First-principles data

At the DFT (r2SCAN) level, LaCoGeN in P4/nmm shows a shear modulus μ of 73 GPa and a modulus of elasticity of 187 GPa.